Computed values

With r²SCAN+rVV10, we obtain for a t-Hf<sub>0.5</sub>Zr<sub>0.5</sub>O<sub>2</sub> (112) slab in vacuum (P42/nmc, 8 cation layers) (clean film at a biaxial strain of -1.5%, Hf planes alternating with Zr planes, indexed to a 3.6 × 3.6 × 5.2 Å bulk cell) (remark: not checked against measurements) a d_7,8 (cation layers numbered from the higher-E<sub>vac</sub> surface) of 1.583 Å.